Simulation summary

* Sc6Ru3Ir2 in Immm: SOGGA formation energy -0.57 eV per atom
* CrPd₂Ag in P4/mmm, at 8 GPa: rVV10 density of electronic states g(E) within roughly 0.2 eV on either side of the Fermi level 0.769 states/eV per atom, mean Fermi velocity ⟨vF⟩ 3.263 10⁵ m/s, spin polarisation in the vicinity of the Fermi level 70.99 %, largest on-site spin moment 3.266 μ_B, magnetocrystalline anisotropy K per atom (K > 0 for an easy axis) 0.017 meV atom⁻¹, magnetocrystalline anisotropy constant K (K > 0 for an easy axis) 0.182 MJ/m³
* MgRhSi2 in P21/m: vdW-DF-cx density of electronic states g(E) within roughly 0.2 eV on either side of the Fermi level 0.330 states/eV per atom
* La3MnAlS7 in P63, spins ferromagnetic: HSE largest on-site spin moment 4.444 μ_B